Rh2Ni2Mg3In (Fmmm, #69) (-3% biaxial strain in the (100) plane) was studied in PET-MAD-S 1.6 (machine-learned potential), where its min. optical phonon freq. at Γ (imag. as negative) equals 41.36 cm⁻¹.
Within DFT-PBEsol, Ta7NbMo4 (I4/mmm) is found to have a longitudinal wave speed cL in a polycrystal of 4.721 km/s, a transverse wave speed cT in a polycrystalline solid of 2.203 km/s and a Debye temperature derived from elastic moduli of 288.5 K.
RbLi2CuS2 (I4/mmm, #139) was studied in DFT-PBEsol, where its enthalpy of formation equals -1.00 eV/atom.
Within DFT-HSE06, LiAlI4 (I-4, #82) is found to have a calculated band-gap energy of 4.83 eV.
Within DFT-HSE06, CsZn4P2As (P4/mmm) is found to have a calculated band-gap energy of 0.94 eV.
Within rVV10, W3TaSe4Te4 (Pmm2, #25) is found to have a volume of 24.5 A^3/atom.
Sr2RuAlO6 (Fm-3m, #225) was studied in SevenNet-0 (machine-learned potential) (remark: not the ground state), where its min. optical phonon freq. at Γ (imag. as negative) equals -77.50 cm⁻¹.
BaCaLa2Au (P4/mmm, #123) was studied in DFT-r2SCAN, where its average DOS within approximately ±0.2 eV of the Fermi level equals 1.246 states/eV per atom, its direction-averaged ωp equals 2.638 eV, its Drude ħω_p (ab-plane component) equals 2.645 eV, its ωp ∥ c equals 2.625 eV, its direction-averaged ρλ equals 22.45 10⁻¹⁶ Ω m² and its in-plane ρ0 × λ (⊥ c) equals 22.54 10⁻¹⁶ Ω m².
Within DFT-r2SCAN, Ta2Ir (I4/mmm, #139) (remark: without LO-TO splitting) is found to have a highest phonon wavenumber at q = 0 (without LO–TO splitting) of 193 cm⁻¹.
Within AM05, LiAlTe2 (P-3m1, #164) is found to have an enthalpy of formation of -0.61 eV/atom.
Within AK13, Ba3SiSe2S2O (Cm, #8) (remark: doubtful) is found to have a directional harmonic mean hole mass ⟨1/mh*⟩⁻¹ of 1.312 m0.
wurtzite ZnSe (P63mc) (+2% uniaxial strain along [1-100]) was studied in PBEsol on HSE06 bands with spin–orbit coupling, where its isotropic average of the electron mobility at T = 300 K equals 717.8 cm2/V·s, its longitudinal electron mobility (parallel to stress, 300 K) equals 710.2 cm2/V·s, its mean transverse electron mobility (⊥ to the loading axis, 300 K) equals 721.6 cm2/V·s, its hole mobility at 300 K averaged over x, y and z equals 67.68 cm2/V·s, its hole mobility parallel to the applied stress at 300 K equals 42.10 cm2/V·s and its average hole mobility perpendicular to the stress at 300 K equals 80.47 cm2/V·s. Experiment gives unstrained ZnSe (phase not stated) an electron mobility of 530 cm²/(V s) (300 K, zincblende and wurtzite not distinguished). Experiment gives unstrained ZnSe (zincblende, F-43m) a hole mobility of 28 cm²/(V s) (300 K, intrinsic).
elpasolite K2LiAlH6 (at 4.5 GPa) was studied in r²SCAN+D3(BJ)-ATM, where its min. optical phonon freq. at Γ (imag. as negative) equals 184.2 cm⁻¹, its mean clamped-ion dielectric constant equals 3.389, its zero-frequency electronic refractive index (directional average) equals 1.841 and its optical anisotropy Δn (ne − no) equals 0.000.
Lu2SSe2 (Immm) was studied in mTASK, where its calculated Eg^dir equals 2.820 eV.
Within DFT-r2SCAN, Mg4RhPd2Au (R-3m, #166) is found to have a min. optical phonon freq. at Γ (imag. as negative) of 79.00 cm⁻¹.
Within r²SCAN+SOC, Sr2Zn (I4/mmm, #139) (remark: doubtful) is found to have an average DOS within approximately ±0.2 eV of the Fermi level of 0.839 states/eV per atom and a Fermi velocity averaged over the Fermi surface of 4.122 10⁵ m/s.